Compound; Method; Remark; Energy difference E(surface bonds broken) − E(lowest intact form) [eV]
4-atom Mo cluster on β-Si₃N₄(101̄0) with 4.5 NH₂ and 4.5 NH per nm²; r2SCAN+rVV10; "this method missed its lab check; reactions weren't searched for, so a lower one may exist"; -0.78
supported 4-atom In cluster on adsorbate-free C54-TiSi₂(001); r2SCAN+rVV10; "the thin slab distorts; the surface is metastable, as it has a lower form; this method missed its lab check; reactions weren't searched for, so a lower one may exist"; 0.06
a 5-atom Cu cluster on Si(100)-(2×1), with one H on each dimer atom; r2SCAN+rVV10; "this method missed its lab check; reactions weren't searched for, so a lower one may exist"; -1.22
Co_5 cluster on the clean wurtzite ZnO(101̄0) surface; r2SCAN+rVV10; "this method missed its lab check; reactions weren't searched for, so a lower one may exist"; -0.47